Simulation summary

O3SeSr (P2_1/m), N_{O}, 2e site (0.83, 0.25, 0.89); r²SCAN with HSE06 band edges; ε(+1/0) − E_v: 1.48 eV; E_c − ε(+1/0): 3.67 eV; ε(0/−1) − E_v: 2.04 eV; E_c − ε(0/−1): 3.10 eV
4H-CSi, Va_{Si}-B_{Si} associate; HSE (remark: B_Si–v_Si can rearrange into a lower defect); ε(−1/−2) − E_v: 1.78 eV; E_c − ε(−1/−2): 1.36 eV; ε(−2/−3) − E_v: 2.68 eV; E_c − ε(−2/−3): 0.46 eV
O5V2 (C2/m), Ni_{V}; HSE (remark: further charges may be stable); ε(+3/+2) − E_v: 0.34 eV; E_c − ε(+3/+2): 2.80 eV; ε(+2/+1) − E_v: 2.05 eV; E_c − ε(+2/+1): 1.09 eV; ε(+1/−1) − E_v: 2.11 eV; E_c − ε(+1/−1): 1.03 eV
AgCu2PS4 (Pmn21), Nd on Ag's site; r²SCAN with HSE06 band edges (remark: further charges may be stable; 4f levels left out); ε(+2/0) − E_v: 1.16 eV; E_c − ε(+2/0): 1.26 eV
Ca2FN (Fd-3m), Gd_{Ca}; HSE (remark: 4f levels left out); ε(+1/0) − E_v: 1.93 eV; E_c − ε(+1/0): 1.07 eV; ε(0/−1) − E_v: 2.36 eV; E_c − ε(0/−1): 0.64 eV
ordered Sc0.125Ga0.875N (Cm), Va_{N}, on the 2a site, fractional coordinates 0.76, 0, 0.65; r²SCAN with HSE06 band edges (remark: further charges may be stable); ε(0/−1) − E_v: 3.33 eV; E_c − ε(0/−1): 0.06 eV
FO3ScTe (Pnna), Sc_{Te}; HSE; ε(+1/−1) − E_v: 1.40 eV; E_c − ε(+1/−1): 3.19 eV
N12P6SZn4 (I-43m), S_{i}; HSE; ε(−1/−2) − E_v: 4.84 eV; E_c − ε(−1/−2): 0.99 eV